WRh$_4$Al$_3$ (I4/mmm, No. 139); PET-OMat-S (machine-learned potential); cell volume per atom: 14.2 A^3/atom
ordered In$_{0.6}$Al$_{0.4}$Sb (R3m, No. 160); DFT (r2SCAN); enthalpy of formation: -0.23 eV per atom
RbLiSiF6 (P312); G0W0+BSE; binding energy E$_{bind}$ of the lowest momentum-direct exciton: 2.042 eV; n at 589 nm including e–h interaction: 1.362
Y$_5$NbZn$_6$ (Immm, No. 71); r2SCAN+D3(BJ); density of states N(E) averaged over approximately E$_F$ ± 0.4 eV: 0.734 states/eV per atom
wolframite-type GaTaO$_4$ (P2/c, No. 13), +2% biaxial strain in the (010) plane, other dimensions held; DFT (r2SCAN); mean in-plane stress σ$_∥$ (positive = tensile): 9.723 GPa
YCu$_2$Sn$_2$ (P4/nmm, No. 129), -1% biaxial strain in the (001) plane; rMS-RPBEl; density of states N(E) averaged over approximately E$_F$ ± 0.2 eV: 0.328 states/eV per atom
MgSnF$_6$ (R-3, No. 148), at 10 GPa; DFT (r2SCAN); cell volume per atom: 10.9 A^3/atom
Pd$_4$CuIn (C2/m, No. 12); optB86b-vdW; density of states N(E) averaged over approximately E$_F$ ± 0.2 eV: 0.440 states/eV per atom